First-principles data

When HCOOH(ads) → HCOO(ads) + H(ads) on Rh(211) at a CH2CHCH2 precoverage of 2.8 nm⁻² (in-plane cell area 1.07 nm²) is calculated with r2SCAN+rVV10//rev-vdW-DF2 (remark: the same calculation in rev-vdW-DF2 missed its lab check on clean surfaces' barriers; the slab's lower magnetic state isn't used), the intrinsic activation energy of the surface step, from the adsorbed reactant is 0.26 eV, the Ea,rev (from separately adsorbed products) is 1.23 eV and the change in apparent activation energy relative to the clean surface, both measured from the gas phase is 0.35 eV.
When CHCHCCHCO(ads) → CHCHCCH(ads) + CO(ads) on Ir(100) is calculated with r2SCAN+rVV10//rev-vdW-DF2 (remark: the same calculation in rev-vdW-DF2 missed its lab check), the intrinsic activation energy of the surface step, from the adsorbed reactant is 0.32 eV.
We ran rev-vdW-DF2 on the reaction CH3CH2OH* → CH2CH2OH* + H* on Mo(110) precovered with 2.9 (CH3)3CN per nm² (1.75 nm² cell) (remark: this method missed its lab check on clean surfaces' barriers) and found that its intrinsic activation energy of the surface step, from the adsorbed reactant is 1.00 eV, its Ea,rev (from separately adsorbed products) is 1.32 eV and its apparent activation barrier, referenced to the gas-phase reactant is 0.38 eV.
When Ru(PF3)5(ads) → Ru(PF3)4(ads) + PF3(ads) on O-covered Ru(0001), initial O coverage 5.0 atoms nm⁻² (in-plane cell area 1.59 nm²) is calculated with RPBE//rev-vdW-DF2 (remark: the barrier may be too high, as the path starts above the reactants' lowest state; further bonds break past the saddle; the reactant is unbound in this method, so this means little), the intrinsic activation energy of the surface step, from the adsorbed reactant is 3.24 eV.
When the reaction Al(N(CH3)2)3* → Al(N(CH3)2)2* + N(CH3)2* on Al-terminated RuAl(100) precovered with 1.9 acac per nm² (1.61 nm² cell, acac: acetylacetonate) is calculated with r2SCAN+rVV10//rev-vdW-DF2 (remark: the same calculation in rev-vdW-DF2 missed its lab check on clean surfaces' barriers; the barrier may be far too high, as the path may not begin at the reactant's lowest pose; the layer rearranges into a higher form than its reference, and a lower one may exist), the intrinsic activation energy of the surface step, from the adsorbed reactant is 1.20 eV, the apparent activation barrier, referenced to the gas-phase reactant is -1.87 eV and the change in apparent activation energy relative to the clean surface, both measured from the gas phase is 0.31 eV.